{"formula": "boron carbide", "sg": "Cm", "case": "substitutional H impurity at the C site, crystallographic site 2a located at 0.57, 0, 0.92", "xc": "HSE06", "FWHM at 300 K of the luminescence from electron capture by a centre of charge 0 [eV]": 0.56}
{"formula": "Ba2MgC6O6N6", "sg": "R-3", "case": "S on N's site", "xc": "r²SCAN with HSE06 band edges", "remark": "further charges may be stable", "full width at half maximum of the emission band at 300 K for hole capture at charge 0 [eV]": 0.66}
{"formula": "Sr2ZrO4 (strontium zirconium oxide)", "sg": "Pbam", "case": "substitutional Cl impurity at the O site, 4g (0.21, 0.05, 0)", "xc": "r²SCAN with HSE06 band edges", "remark": "further charges may be stable", "full width at half maximum of the emission band at 300 K for hole capture at charge 0 [eV]": 0.66}
{"formula": "cristobalite-type boron arsenate", "sg": "I-4", "case": "substitutional Fe impurity at the As site", "xc": "r²SCAN with HSE06 band edges", "remark": "further charges may be stable", "FWHM at 300 K of the luminescence from electron capture by a centre of charge 0 [eV]": 0.79}
{"formula": "Zn2TeSe", "sg": "P-4m2", "case": "substitutional Ni impurity at the Zn site", "xc": "r²SCAN+rVV10 with HSE06 band edges", "full width at half maximum of the emission band at 300 K for hole capture at charge -1 [eV]": 0.22}
{"formula": "SrB2S4", "sg": "P21/c", "case": "B vacancy, site 4e at 0.47 0.58 0.57", "xc": "r²SCAN with HSE06 band edges", "remark": "further charges may be stable", "FWHM at 300 K of the luminescence from electron capture by a centre of charge -2 [eV]": 0.51}
{"formula": "alpha-Bi2O2(SeO3)", "case": "Li at an interstitial site", "xc": "r²SCAN+rVV10 with HSE06 band edges", "remark": "further charges may be stable", "full width at half maximum of the emission band at 300 K for hole capture at charge 0 [eV]": 0.80}
{"formula": "NdMoO4Br", "sg": "P-1", "case": "Br vacancy defect, 2i Wyckoff site with reduced coordinates (0.24, 0.03, 0.48)", "xc": "r²SCAN with HSE06 band edges", "remark": "further charges may be stable", "full width at half maximum of the emission band at 300 K for hole capture at charge 0 [eV]": 0.71}
{"formula": "Sr2NdTaO6 (strontium neodymium tantalum oxide)", "sg": "P21/c", "case": "substitutional La impurity at the Sr site", "xc": "r²SCAN with HSE06 band edges", "remark": "further charges may be stable", "full width at half maximum of the emission band at 300 K for hole capture at charge 0 [eV]": 0.61}
{"formula": "zinc-blende ZnS", "sg": "F-43m", "case": "S on Zn's site", "xc": "r²SCAN with HSE06 band edges", "full width at half maximum of the emission band at 300 K for hole capture at charge -1 [eV]": 0.56}
{"formula": "MgSiAsP", "sg": "Cc", "case": "Nb on Si's site", "xc": "r²SCAN with HSE06 band edges", "FWHM at 300 K of the luminescence from electron capture by a centre of charge +1 [eV]": 0.21}
{"formula": "BABF", "sg": "P-62c", "case": "substitutional Eu impurity at the Ba site", "xc": "r²SCAN with HSE06 band edges", "remark": "further charges may be stable", "FWHM at 300 K of the luminescence from electron capture by a centre of charge +1 [eV]": 0.65}
{"formula": "cubic zirconium oxysulfide", "case": "Zr vacancy defect", "xc": "r²SCAN with HSE06 band edges", "FWHM at 300 K of the luminescence from electron capture by a centre of charge -3 [eV]": 0.45}
{"formula": "PrErH2Cl4", "sg": "P-6m2", "case": "Cl vacancy defect, 2h position, fractional coordinates 1/3, 2/3, 0.37", "xc": "r²SCAN+rVV10 with HSE06 band edges", "remark": "further charges may be stable", "full width at half maximum of the emission band at 300 K for hole capture at charge 0 [eV]": 0.55}
{"formula": "Li3NbO4", "sg": "I-43m", "case": "interstitial Li", "xc": "DD-RSH-CAM", "remark": "further charges may be stable", "full width at half maximum of the emission band at 300 K for hole capture at charge 0 [eV]": 0.78}
{"formula": "δ-GeS2", "sg": "I41/acd", "case": "Sb on Ge's site", "xc": "r²SCAN+rVV10 with HSE06 band edges", "full width at half maximum of the emission band at 300 K for hole capture at charge 0 [eV]": 0.49}
{"formula": "BaSiO3", "sg": "R-3m", "case": "Ba vacancy, site 6c at 0 0 0.21", "xc": "r²SCAN with HSE06 band edges", "FWHM at 300 K of the luminescence from electron capture by a centre of charge -1 [eV]": 0.79}
{"formula": "Sr3Ge2B6O16", "sg": "P-1", "case": "F on O's site, site 2i at 0.19 0.32 0.99", "xc": "r²SCAN with HSE06 band edges", "full width at half maximum of the emission band at 300 K for hole capture at charge -1 [eV]": 1.09}
{"formula": "Mg4Sb2O9", "sg": "P-3c1", "case": "Sb on Mg's site, site 4d at 1/3 2/3 0.02", "xc": "r²SCAN with HSE06 band edges", "remark": "further charges may be stable", "full width at half maximum of the emission band at 300 K for hole capture at charge +1 [eV]": 0.63}
{"formula": "MoO3-II", "sg": "P21/m", "case": "F on O's site, site 2e at 0.6 0.25 0.18", "xc": "DD-RSH-CAM", "full width at half maximum of the emission band at 300 K for hole capture at charge 0 [eV]": 0.64}
{"formula": "yttrium molybdate", "sg": "Pba2", "case": "substitutional Zr impurity at the Y site, Wyck. 4c, x/a = 0.19, y/b = 0.5, z/c = 0.47", "xc": "r²SCAN with HSE06 band edges", "remark": "further charges may be stable", "full width at half maximum of the emission band at 300 K for hole capture at charge 0 [eV]": 0.74}
{"formula": "Y3O4Br", "sg": "Cmcm", "case": "substitutional C impurity at the O site, Wyckoff position 8f (0, 0.27, 0.09)", "xc": "r²SCAN with HSE06 band edges", "remark": "further charges may be stable", "full width at half maximum of the emission band at 300 K for hole capture at charge 0 [eV]": 0.78}
{"formula": "BaZn3V2O8(OH)2", "sg": "R-3m", "case": "substitutional Mo impurity at the vanadium site", "xc": "r²SCAN with HSE06 band edges", "remark": "By its imaginary polar vibration the perfect crystal would distort at 0 K, and these numbers are for the undistorted form", "full width at half maximum of the emission band at 300 K for hole capture at charge 0 [eV]": 0.78}
{"formula": "ZnBe3Se4 (zinc beryllium selenide)", "sg": "P-43m", "case": "Be vacancy defect", "xc": "r²SCAN with HSE06 band edges", "FWHM at 300 K of the luminescence from electron capture by a centre of charge -1 [eV]": 0.33}